First-principles data

Crystal & Space group & Case & Theory & Remark & Result \\
\hline
galena (PbS) & #225 & interstitial nickel (Niᵢ), with the pure elements as reservoirs & rev-vdW-DF2 with HSE06 band edges & a lower state may be missing; not checked against measurements & formation energy with Fermi level in mid gap 1.24 eV; most stable charge with Fermi level in mid gap 0.00 e \\
ZnMgSe₂ & #115 & tungsten atom occupying a zinc lattice site (W_Zn), an ordered alloy, with the pure elements as reservoirs & hybrid DFT (HSE06) & a hybrid suits this metal reservoir poorly; not checked against measurements & formation energy with Fermi level in mid gap 4.19 eV; most stable charge with Fermi level in mid gap 1 e; formation energy with Fermi level at valence band top (charge +2) 1.40 eV; formation energy with Fermi level at valence band top (charge +1) 2.71 eV; formation energy with Fermi level at valence band top (charge 0) 4.79 eV; formation energy with Fermi level at valence band top (charge -1) 7.58 eV \\
InN & - & gold atom occupying an indium lattice site (Au_In), with the pure elements as reservoirs & r2SCAN with HSE06 band edges & an unsure finite-size correction; not checked against measurements & formation energy with Fermi level in mid gap 4.25 eV; most stable charge with Fermi level in mid gap 2 e \\
AlGa₇As₈ & #216 & scandium atom occupying an aluminum lattice site (Sc_Al), an ordered alloy, with the pure elements as reservoirs & rev-vdW-DF2 with HSE06 band edges & not checked against measurements & formation energy with Fermi level in mid gap -0.05 eV; most stable charge with Fermi level in mid gap 0.00 e \\
CdMg₃Te₄ & #215 & interstitial argon (Arᵢ), an ordered alloy, with the pure elements as reservoirs & r2SCAN+rVV10 with HSE06 band edges & a lower state may be missing; not checked against measurements & formation energy with Fermi level in mid gap 1.68 eV; most stable charge with Fermi level in mid gap 0.00 e \\
AlGaSb₂ & #115 & calcium atom occupying an aluminum lattice site (Ca_Al), an ordered alloy, with the pure elements as reservoirs & hybrid DFT (HSE06) & not checked against measurements & formation energy with Fermi level in mid gap 0.64 eV; most stable charge with Fermi level in mid gap -1 e; formation energy with Fermi level at valence band top (charge 0) 1.01 eV; formation energy with Fermi level at valence band top (charge -1) 1.18 eV \\
stibnite Sb2S3 & Pnma & Cr on Sb's site, on the 4c site with 5 S neighbours at a mean 2.70 Å, with the pure elements as reservoirs & rev-vdW-DF2 with HSE06 band edges & not checked against measurements & formation energy with Fermi level in mid gap -0.42 eV; most stable charge with Fermi level in mid gap 0.00 e \\
alpha-MoTe₂ & - & interstitial oxygen (Oᵢ), with the pure elements as reservoirs & hybrid DFT (HSE06) & a lower state may be missing; not checked against measurements & formation energy with Fermi level in mid gap -0.18 eV; most stable charge with Fermi level in mid gap 0.00 e; formation energy with Fermi level at valence band top (charge 0) -0.18 eV; formation energy with Fermi level at valence band top (charge -1) 0.96 eV \\
ZrHfO₄ & #65 & silver atom occupying a zirconium lattice site (Ag_Zr), with the pure elements as reservoirs & hybrid DFT (HSE06) & a hybrid suits this metal reservoir poorly; not checked against measurements & formation energy with Fermi level in mid gap 10.89 eV; most stable charge with Fermi level in mid gap -3 e; formation energy with Fermi level at valence band top (charge +1) 12.81 eV; formation energy with Fermi level at valence band top (charge 0) 13.59 eV; formation energy with Fermi level at valence band top (charge -1) 14.58 eV; formation energy with Fermi level at valence band top (charge -2) 16.34 eV \\
Al2SbAs & P-4m2 & Gd on Al's site, an ordered alloy, with the pure elements as reservoirs & hybrid DFT (HSE06) & the guest's 4f shell is frozen; not checked against measurements & formation energy with Fermi level in mid gap -0.23 eV; most stable charge with Fermi level in mid gap 0.00 e; formation energy with Fermi level at valence band top (charge 0) -0.23 eV \\
InAl3P4 & P-43m & Sb on In's site, an ordered alloy, with the pure elements as reservoirs & r2SCAN with HSE06 band edges & not checked against measurements & formation energy with Fermi level in mid gap 2.26 eV; most stable charge with Fermi level in mid gap 1 e \\
rhombohedral AlLaO₃ & - & interstitial tungsten (Wᵢ), with the pure elements as reservoirs & rev-vdW-DF2 with HSE06 band edges & a lower state may be missing; an unsure finite-size correction; the guest may have taken a host atom's site; not checked against measurements & formation energy with Fermi level in mid gap 9.27 eV; most stable charge with Fermi level in mid gap 5 e \\
ZnSe & - & tellurium atom occupying a selenium lattice site (Te_Se), with the pure elements as reservoirs & r2SCAN with HSE06 band edges & not checked against measurements & formation energy with Fermi level in mid gap 0.75 eV; most stable charge with Fermi level in mid gap 0.00 e \\
3R-MoS2 & R3m & Ir on Mo's site, with the pure elements as reservoirs & hybrid DFT (HSE06) & a hybrid suits this metal reservoir poorly; not checked against measurements & formation energy with Fermi level in mid gap 4.13 eV; most stable charge with Fermi level in mid gap 0.00 e; formation energy with Fermi level at valence band top (charge +1) 3.73 eV; formation energy with Fermi level at valence band top (charge 0) 4.13 eV; formation energy with Fermi level at valence band top (charge -1) 4.95 eV; formation energy with Fermi level at valence band top (charge -2) 6.20 eV \\
TiZrPb₂O₆ & #160 & beryllium atom occupying a zirconium lattice site (Be_Zr), with the pure elements as reservoirs & rev-vdW-DF2 with HSE06 band edges & not checked against measurements & formation energy with Fermi level in mid gap 3.52 eV; most stable charge with Fermi level in mid gap -2 e \\
luzonite AlGa₃As₄ & - & bismuth atom occupying a gallium lattice site (Bi_Ga), an ordered alloy, with the pure elements as reservoirs & r2SCAN with HSE06 band edges & not checked against measurements & formation energy with Fermi level in mid gap 2.52 eV; most stable charge with Fermi level in mid gap 0.00 e \\